Simulation summary

compound, case, functional, remark, result
Si(100)-2×1 fully covered by H-Si-Si-H dimers, "one impact of a neutral 15 eV Ar atom, θ = 0°, impact point 0.1 Å from the centre of the largest gap among the topmost atoms, trajectory 1.91 Å from Si 1.2 Å beneath the top and 0.15 Å from Si 2.5 Å beneath the top, T = 0 K", PBEsol molecular dynamics, "not checked against measurements; one trajectory, not a mean", "max. Ar depth relative to the highest host atom (positive below, negative above) 1.37 Å; largest recoil energy over all atoms of the slab 3.89 eV"
bare amorphous Al2O3, "one impact of a neutral 25 eV Ar atom, incident along the normal, on a line that passes 0.83 Å from O 1.5 Å below the top and 1.21 Å from Al 1.9 Å below the top, slab at 0 K", r²SCAN molecular dynamics, "one trajectory, not a mean; a learned potential made the glass", "max. Ar depth relative to the highest host atom (positive below, negative above) 1.32 Å; r_min(projectile–Al) over the trajectory 1.80 Å; r_min(projectile–O) over the trajectory 1.74 Å; highest single-atom aluminum recoil energy in the target 2.66 eV; highest single-atom oxygen recoil energy in the target 6.77 eV"